Computed values

Within r2SCAN+rVV10, a surface N atom (bonded to 3 Si; 1.2 Å below the surface's top heavy atom; one of 3 alike) of β-Si3N4(0001) with 6.0 OH and 6.0 NH per nm² (remark: the surface is metastable, as it has a lower form) is found to have a N-Si bond distance of 1.72 Å.